| Formula | Space group | Case | Method | Remark | Result |
|---|---|---|---|---|---|
| tetragonal Ca$_{2}$RhIr$_{3}$Sn$_{4}$ | P$\bar{4}$m2 | neutral Ir vacancy (VIr) (4-fold site), supercell of 30 atoms | r²SCAN | - | N(E) within ~0.4 eV of E$_{F}$ 0.482 states/eV per atom |
| RuSn2 | I4/mcm | As substituting for Sn, 1 in 16 | GGA-PBEsol | - | N(E) within ~0.4 eV of E$_{F}$ 0.622 states/eV per atom |
| TaNbW2 | P4/mmm | Ti substituting for Nb, 1 in 8 | r²SCAN | - | N(E) within ~0.4 eV of E$_{F}$ 0.799 states/eV per atom |
| La3ZrO | Pm-3m | - | r²SCAN | - | N(E) within ~0.4 eV of E$_{F}$ 0.968 states/eV per atom |
| hexagonal Hf$_{3}$Ir$_{2}$Au$_{3}$ | P$\bar{6}$2m | Au-site Li (LiAu), 1 of 9 replaced | r2SCAN+SOC | doubtful | N(E) within ~0.4 eV of E$_{F}$ 0.451 states/eV per atom |
| orthorhombic Y$_{2}$PtSi | Amm2 | - | HISS | - | N(E) within ~0.4 eV of E$_{F}$ 0.456 states/eV per atom |
| C15 TaV$_{2}$ | Fd$\bar{3}$m | vanadium-site Co (Co$_{V}$), 1 of 16 replaced | HSE | - | N(E) within ~0.4 eV of E$_{F}$ 0.590 states/eV per atom |
| monoclinic SrCa$_{4}$Ag$_{2}$ | P2$_{1}$/m | - | r²SCAN | - | N(E) within ~0.4 eV of E$_{F}$ 0.800 states/eV per atom |
| trigonal Ba$_{3}$Hf$_{2}$VO$_{9}$ | P$\bar{3}$m1 | - | GGA-PBEsol | doubtful | N(E) within ~0.4 eV of E$_{F}$ 0.220 states/eV per atom |
| Sc3Cu4Sn2 | P31m | neutral Sn-on-Sc antisite, 27-atom cell | HSEsol | - | N(E) within ~0.4 eV of E$_{F}$ 0.394 states/eV per atom |
| orthorhombic Mg$_{6}$Sc$_{6}$Zr$_{2}$Ti | Fmmm | - | r²SCAN | - | N(E) within ~0.4 eV of E$_{F}$ 0.827 states/eV per atom; energy of mixing ΔE$_{mix}$ (reference states: Mg$_{2}$Sc$_{2}$Zr and Mg$_{2}$Sc$_{2}$Ti, both in space group I4/mmm) 2.953 meV/atom |
| tetragonal TiNbSe | P4/nmm | Se-site P (PSe), 1 of 8 replaced | GFN1-xTB (tight binding) | - | N(E) within ~0.4 eV of E$_{F}$ 2.524 states/eV per atom |
| rhombohedral Ba$_{2}$SrAg | R3m | neutral H interstitial (H$_{i}$), supercell of 28 atoms | r²SCAN | - | N(E) within ~0.4 eV of E$_{F}$ 1.101 states/eV per atom |
| Hf2TaMoSi2 | Pmn21 | neutral Si vacancy (next to 5 Hf, 1 Mo and 3 Ta), 24-atom cell | SCAN+rVV10 | - | N(E) within ~0.4 eV of E$_{F}$ 0.447 states/eV per atom |
| MgZn3Ga2 | Immm | Ca substituting for Mg, 1 in 6 | HSE12 | - | N(E) within ~0.4 eV of E$_{F}$ 0.202 states/eV per atom |
| TiSn2PtS8 | P2/m | neutral Pt interstitial, 24-atom cell | MS-B86bl | - | N(E) within ~0.4 eV of E$_{F}$ 0.084 states/eV per atom |
| trigonal TaSi$_{2}$ (tantalum disilicide) | P3$_{2}$12 | - | mBEEF | - | N(E) within ~0.4 eV of E$_{F}$ 0.292 states/eV per atom |
| NbSn$_{3}$S$_{8}$ | - | neutral Sn vacancy (VSn) (site 2 of 2) in a sheet, supercell of 36 atoms | SOGGA | - | N(E) within ~0.4 eV of E$_{F}$ 0.307 states/eV per atom |
| hexagonal VPdS$_{2}$ | P$\bar{6}$m2 | - | r²SCAN | - | N(E) within ~0.4 eV of E$_{F}$ 0.595 states/eV per atom |
| hexagonal Ti$_{5}$Si$_{3}$N | P6$_{3}$/mcm | neutral Ti vacancy (VTi) (17-fold site), supercell of 36 atoms | TM | - | N(E) within ~0.4 eV of E$_{F}$ 0.571 states/eV per atom |
| monoclinic Pt$_{2}$SSe$_{2}$Te | Pm | neutral Se interstitial (Se$_{i}$), supercell of 24 atoms | rVV10 | - | N(E) within ~0.4 eV of E$_{F}$ 0.324 states/eV per atom |
| hexagonal Mg$_{6}$Y$_{2}$Zr | P6/mmm | neutral Zr antisite on the Y site (ZrY), supercell of 27 atoms | HISS | - | N(E) within ~0.4 eV of E$_{F}$ 0.658 states/eV per atom |
| CaRu2Zn2B | P4/mmm | Co substituting for Ru, 1 in 8 | r2SCAN+rVV10 | - | N(E) within ~0.4 eV of E$_{F}$ 0.584 states/eV per atom |
| monoclinic CaAg$_{2}$Cu$_{9}$ | C2/m | neutral O interstitial (O$_{i}$), supercell of 36 atoms | AM05 | - | N(E) within ~0.4 eV of E$_{F}$ 0.303 states/eV per atom |
| hexagonal Ni$_{3}$AgIn$_{2}$ | P$\bar{6}$m2 | neutral Ni vacancy (VNi), supercell of 36 atoms | HSE | - | N(E) within ~0.4 eV of E$_{F}$ 0.432 states/eV per atom |
| Ti5Co2 | C2/c | - | HSE | doubtful: the average over energy may be far from the value at the Fermi level itself, and can even change the other way | N(E) within ~0.4 eV of E$_{F}$ 0.423 states/eV per atom |
| trigonal Mg$_{3}$Y$_{3}$IrCuZn | P3 | neutral Mg antisite on the Y site (MgY), supercell of 27 atoms | MS-B86bl | - | N(E) within ~0.4 eV of E$_{F}$ 0.708 states/eV per atom |
| trigonal VSi$_{2}$ (vanadium disilicide) | P3$_{2}$12 | - | r2SCAN+rVV10 | - | N(E) within ~0.4 eV of E$_{F}$ 0.441 states/eV per atom |
| L12 Pt$_{3}$In | Pm$\bar{3}$m | In-site As (AsIn), As doping level: 6.25% | r²SCAN | - | N(E) within ~0.4 eV of E$_{F}$ 0.645 states/eV per atom |
| fcc ruthenium monohydride | - | - | LDA (VWN) | - | N(E) within ~0.4 eV of E$_{F}$ 0.603 states/eV per atom |
| tetragonal Ti$_{3}$MnRh$_{2}$ | P4/mmm | Ti-site Mo (MoTi) (14-fold site), 1 of 12 replaced | GGA-PBEsol | - | N(E) within ~0.4 eV of E$_{F}$ 0.856 states/eV per atom |
| triclinic Pt$_{5}$Se$_{8}$Te$_{2}$ | P$\bar{1}$ | Se-site Cl (ClSe) (site 1 of 4), 1 of 16 replaced | r2SCAN+D3(BJ) | - | N(E) within ~0.4 eV of E$_{F}$ 0.294 states/eV per atom |